First-principles data

Task: estimate the r²SCAN result for potassium plumbite (space group P-1).
Answer: bulk-to-shear modulus ratio 1.83, longitudinal wave velocity 2.99 km/s, shear-wave speed c_s 1.68 km/s, average sound velocity 1.87 km/s, T_D 197 K and κ_ph,min 0.44 W/(m K)

Task: estimate the r²SCAN result for KGaH4 (space group Pnma).
Answer: bulk-to-shear modulus ratio 1.81, longitudinal wave velocity 3.30 km/s, shear-wave speed c_s 1.86 km/s, average sound velocity 2.07 km/s, T_D 251 K and κ_ph,min 0.65 W/(m K)